First-principles data

* α-cristobalite SiO2(101) slab bearing 4.9 single silanols (≡Si-OH) per square nanometer of surface, band of the torsion of OH bonded to Si (one mode per cell) at the reacting site after the step B-O-H* + HfCl4 → B-O-HfCl3* + HCl (earlier: BCl3 binds at O-H and loses Cl as HCl, then H2O replaces the grafted group's Cl with OH, releasing HCl (twice)), 1.6 nm² cell: PBEsol (remark: not checked against measurements; the product may have lower forms) integrated IR absorption intensity per cell, polarised along the surface normal 13 km/mol